Calculated properties

r2SCAN with HSE06 band edges predicts that a Co atom occupying a Zr lattice site in Mg4ZrN4 (P-1, no. 2) (in the growth limit that most favours this defect) has a formation energy with Fermi level at valence band top (charge +3) of 0.35 eV, a formation energy with Fermi level at valence band top (charge +2) of 0.38 eV and a formation energy with Fermi level at valence band top (charge +1) of 0.86 eV.
r2SCAN+rVV10 with HSE06 band edges predicts that a Pb atom occupying a Bi lattice site in tetragonal bismuthyl chloride (P4/nmm, no. 129) (in the growth limit that most favours this defect) has a formation energy with Fermi level at valence band top (charge +1) of 0.26 eV.
r2SCAN with HSE06 band edges gives Mn on Si's site in Si5O(PO4)6 (R-3) (site 6c at 0 0 0.43, in the growth that favours it most) (remark: further charges may be stable) a formation energy with Fermi level at valence band top (charge +1) of 0.90 eV.
r2SCAN with HSE06 band edges predicts that a Cl atom occupying an O lattice site in BaLu2O4 (Pnma, no. 62) (4c site (0.29, 0.25, 0.85), most favorable growth conditions for this defect) (remark: further charges may be stable) has a formation energy with Fermi level at valence band top (charge +1) of -1.48 eV.
r2SCAN with HSE06 band edges gives Hf on Zr's site in ZrO2 (Pca21) (in the growth that favours it most) (remark: further charges may be stable) a formation energy with Fermi level at valence band top (charge 0) of 0.07 eV.
r2SCAN with HSE06 band edges predicts that a Ca atom occupying a Na lattice site in Na3AgO2 (Ibam, no. 72) (under growth conditions most conducive to the defect, on the 4a site at (0, 0, 0.25)) (remark: further charges may be stable) has a formation energy with Fermi level at valence band top (charge +1) of 0.20 eV.
r2SCAN with HSE06 band edges gives a La atom occupying a Ba lattice site in Ba4MgSi2N6 (Fddd, no. 70) (at (0.12, 0.12, 0.29), Wyckoff 16g, synthesis conditions most conducive to this defect) (remark: further charges may be stable) a formation energy with Fermi level at valence band top (charge +1) of -1.56 eV and a formation energy with Fermi level at valence band top (charge 0) of 0.97 eV.
r2SCAN with HSE06 band edges predicts that H in an interstitial position in orthorhombic MgB12C2 (in the growth limit that most favours this defect) has a formation energy with Fermi level at valence band top (charge +1) of 0.53 eV, a formation energy with Fermi level at valence band top (charge 0) of 2.09 eV and a formation energy with Fermi level at valence band top (charge -1) of 4.76 eV.